At the AM05 level, rhombohedral Bi (space group R-3m, #166) (ε_[1-100] = +1.5%, uniaxial) (remark: doubtful) shows an average DOS within approximately ±0.2 eV of the Fermi level of 0.071 states/eV per atom.
According to PBEsol, HfSn$_2$SiO$_8$ (space group Cmmm, #65) (-1.5% equibiaxial strain in (001)) has a lattice parameter a of 6.432 Å, a lattice constant b of 6.488 Å, a cell length c of 6.240 Å, a theoretical density of 7.296 g cm⁻³, an average nearest-neighbor distance ⟨d$_{NN}$⟩ of 1.902 Å and a shortest center-to-vertex distance in the Sn coordination polyhedron of 2.043 Å.
At the PBEsol level, BaCuGaP$_2$ (space group I-4m2, #119) (ε_[100] = +1%, uniaxial) shows a cell length c of 12.96 Å, a theoretical density of 5.575 g cm⁻³, an average nearest-neighbor distance ⟨d$_{NN}$⟩ of 2.597 Å, a shortest center-to-vertex distance in the Ga coordination polyhedron of 2.423 Å and a maximum first-shell Ga–neighbour separation r$_{max}$ of 2.436 Å.
According to SevenNet-0 (machine-learned potential), CsCl-type TiRh has a formation enthalpy of -0.79 eV/atom. Experimentally, TiRh (phase not stated) has a formation enthalpy of -143 kJ/mol, or -0.741 eV/atom (calorimetry at 1400 K, high-temperature mixing calorimetry).
According to PBE, a nanosheet of ordered SnS$_{0.5}$Se$_{1.5}$ (remark: doubtful) has an electron affinity of 5.48 eV.
At the PBE level, ordered Sc$_{0.8}$Al$_{0.2}$N (space group I4/mmm, #139) (under an applied pressure of 7.5 GPa) shows a lattice parameter a of 3.117 Å, a cell length c of 21.84 Å, a theoretical density of 4.334 g cm⁻³, an average nearest-neighbor distance ⟨d$_{NN}$⟩ of 2.128 Å, a shortest center-to-vertex distance in the N coordination polyhedron of 2.058 Å and a maximum first-shell N–neighbour separation r$_{max}$ of 2.278 Å.
According to PBEsol, ZrNbSi$_4$ (space group Amm2, #38) has a theoretical density of 5.302 g cm⁻³, an average nearest-neighbor distance ⟨d$_{NN}$⟩ of 2.539 Å, a lattice parameter a of 3.623 Å, a lattice constant b of 3.604 Å, a cell length c of 14.22 Å and an avg. NN distance at the Zr site (10 neighbors) of 2.770 Å.
According to PET-MAD-S 1.6 (machine-learned potential), ordered Ge$_{0.25}$Si$_{0.75}$ (space group P-4m2, #115) has a bulk modulus B of 83 GPa.